At the r²SCAN + T-matrix and Boltzmann transport level, a Cl-on-O substitution in bixbyite In2O3 (q = +1, defect density 1×10²⁰ cm⁻³, RTA at 300 K, without phonon-carrier scattering) (remark: this method missed its lab check on dopants that give free carriers; the defect's scattering is probably a little low) shows a cut-off frequency below which phonon modes account for 50% of the lattice heat conduction of 1.4 THz and a cutoff phonon mean free path for 50% accumulation of κ_lat of 120 nm. According to PBEsol (partly with r²SCAN force constants) + T-matrix and Boltzmann transport, In on C's site in C (Fd-3m) (charge +1, 2 unpaired electrons, no free-carrier scattering, 1e20 defects/cm³, 300 K, relaxation-time approximation) (remark: the same calculation in r2SCAN missed its lab check on dopants that give free carriers; leaves out scattering by the defect's spin or reorientation; rough, as its spin state depends on the k-points) has a cut-off frequency below which phonon modes account for 50% of the lattice heat conduction of 12 THz and a cutoff phonon mean free path for 50% accumulation of κ_lat of 96 nm. According to PBEsol (partly with r²SCAN force constants) + T-matrix and Boltzmann transport, a Cr-on-B substitution in zinc blende BP (F-43m) (neutral defect with 3 unpaired electrons, concentration 1 × 10²⁰ cm⁻³, T = 300 K, RTA) (remark: the same calculation in r2SCAN missed its lab check; leaves out scattering by the defect's spin or reorientation; rough, as its electronic state depends on the k-points; sensitive to a small gap between the defect's levels) has a cut-off frequency below which phonon modes account for 50% of the lattice heat conduction of 7.2 THz and a cutoff phonon mean free path for 50% accumulation of κ_lat of 48 nm. At the r²SCAN + T-matrix and Boltzmann transport level, B on Si's site in diamond cubic Si (Fd-3m) (charge -1, no free-carrier scattering, 1e20 defects/cm³, 300 K, relaxation-time approximation) (remark: this method missed its lab check on dopants that give free carriers) shows a cut-off frequency below which phonon modes account for 50% of the lattice heat conduction of 2.3 THz and a cutoff phonon mean free path for 50% accumulation of κ_lat of 920 nm. According to r²SCAN + T-matrix and Boltzmann transport, a Ba-on-Mg substitution in rock salt MgO (neutral defects, 1 × 10²⁰ cm⁻³, 300 K, RTA) (remark: this method missed its lab check) has a cut-off frequency below which phonon modes account for 50% of the lattice heat conduction of 6.3 THz and a cutoff phonon mean free path for 50% accumulation of κ_lat of 20 nm. According to r²SCAN + T-matrix and Boltzmann transport, interstitial F in zinc-blende GaAs (F-43m) (charge -1, no free-carrier scattering, 1e20 defects/cm³, 300 K, relaxation-time approximation) (remark: this method missed its lab check on dopants that give free carriers; the defect's scattering is probably a little low) has a cut-off frequency below which phonon modes account for 50% of the lattice heat conduction of 1.8 THz and a cutoff phonon mean free path for 50% accumulation of κ_lat of 96 nm. According to PBEsol (partly with r²SCAN force constants) + T-matrix and Boltzmann transport, an In-on-Be substitution in wurtzite BeO (q = +1, defect density 1×10²⁰ cm⁻³, RTA at 300 K, without phonon-carrier scattering) (remark: the same calculation in r2SCAN missed its lab check on dopants that give free carriers; the defect's scattering is probably a little low; from a small supercell, whose images affect the defect strongly) has a cut-off frequency below which phonon modes account for 50% of the lattice heat conduction of 10 THz and a cutoff phonon mean free path for 50% accumulation of κ_lat of 41 nm. At the HSE06 (partly with r²SCAN force constants) + T-matrix and Boltzmann transport level, the F interstitial in β-Ga2O3 (C2/m) (q = -1, defect density 1×10²⁰ cm⁻³, RTA at 300 K, without phonon-carrier scattering) (remark: the same calculation in r2SCAN missed its lab check on dopants that give free carriers; the defect's scattering is probably a little low) shows a cut-off frequency below which phonon modes account for 50% of the lattice heat conduction of 2.1 THz and a cutoff phonon mean free path for 50% accumulation of κ_lat of 78 nm. According to HSE06 (partly with r²SCAN force constants) + T-matrix and Boltzmann transport, La on Ga's site in zinc-blende GaP (F-43m) (neutral, 1e20 defects/cm³, 300 K, relaxation-time approximation) (remark: the same calculation in r2SCAN missed its lab check; from a small supercell, whose images affect the defect strongly) has a cut-off frequency below which phonon modes account for 50% of the lattice heat conduction of 2.2 THz and a cutoff phonon mean free path for 50% accumulation of κ_lat of 110 nm. According to HSE06 (partly with r²SCAN force constants) + T-matrix and Boltzmann transport, a C-on-As substitution in zinc blende InAs (F-43m) (q = -1, defect density 1×10²⁰ cm⁻³, RTA at 300 K, without phonon-carrier scattering) (remark: the same calculation in r2SCAN missed its lab check on dopants that give free carriers; the defect's scattering is probably a little low) has a cut-off frequency below which phonon modes account for 50% of the lattice heat conduction of 1.0 THz and a cutoff phonon mean free path for 50% accumulation of κ_lat of 480 nm. According to r²SCAN + T-matrix and Boltzmann transport, Y on Si's site in 3C-SiC (F-43m) (charge -1, no free-carrier scattering, 1e20 defects/cm³, 300 K, relaxation-time approximation) (remark: this method missed its lab check on dopants that give free carriers; the defect's scattering is probably a little low; may not be converged in the phonon mesh) has a cut-off frequency below which phonon modes account for 50% of the lattice heat conduction of 2.1 THz and a cutoff phonon mean free path for 50% accumulation of κ_lat of 1700 nm. According to PBEsol (partly with r²SCAN force constants) + T-matrix and Boltzmann transport, a Mg-on-In substitution in wurtzite InN (q = -1, defect density 1×10²⁰ cm⁻³, RTA at 300 K, without phonon-carrier scattering) (remark: the same calculation in r2SCAN missed its lab check on dopants that give free carriers; the defect's scattering is probably a little low; the host's gap nearly or wholly closes in this functional) has a cut-off frequency below which phonon modes account for 50% of the lattice heat conduction of 1.7 THz and a cutoff phonon mean free path for 50% accumulation of κ_lat of 360 nm. According to HSE06 (partly with r²SCAN force constants) + T-matrix and Boltzmann transport, a N-on-O substitution in α-Al2O3 (q = +5, N relaxed off-site to a vacancy–interstitial-like geometry, no electron–phonon scattering, defect density 1e20 cm⁻³, T = 300 K, relaxation time approximation) (remark: the same calculation in r2SCAN missed its lab check on dopants that give free carriers; the defect's scattering is probably a little low) has a cut-off frequency below which phonon modes account for 50% of the lattice heat conduction of 3.5 THz and a cutoff phonon mean free path for 50% accumulation of κ_lat of 72 nm. According to PBEsol (partly with r²SCAN force constants) + T-matrix and Boltzmann transport, a Fe-on-Sn substitution in rutile SnO2 (P4_2/mnm) (RTA at 300 K, q = +1, S = 3/2, n_def = 1×10²⁰ cm⁻³, without phonon–carrier scattering) (remark: the same calculation in r2SCAN missed its lab check on dopants that give free carriers; the defect's scattering is probably a little low; leaves out scattering by the defect's spin or reorientation; the change in the bonds probably reaches beyond the atoms calculated; sensitive to a small gap between the defect's levels) has a cut-off frequency below which phonon modes account for 50% of the lattice heat conduction of 2.6 THz and a cutoff phonon mean free path for 50% accumulation of κ_lat of 66 nm. According to r²SCAN + T-matrix and Boltzmann transport, a Sb-on-Ga substitution in α-GaN (neutral defects, 1 × 10²⁰ cm⁻³, 300 K, RTA) (remark: this method missed its lab check) has a cut-off frequency below which phonon modes account for 50% of the lattice heat conduction of 1.9 THz and a cutoff phonon mean free path for 50% accumulation of κ_lat of 400 nm. According to PBEsol (partly with r²SCAN force constants) + T-matrix and Boltzmann transport, the P interstitial in BN (F-43m) (q = +3, defect density 1×10²⁰ cm⁻³, RTA at 300 K, without phonon-carrier scattering) (remark: the same calculation in r2SCAN missed its lab check on dopants that give free carriers; the defect's scattering is probably a little low; from a small supercell, whose images affect the defect strongly) has a cut-off frequency below which phonon modes account for 50% of the lattice heat conduction of 5.0 THz and a cutoff phonon mean free path for 50% accumulation of κ_lat of 770 nm.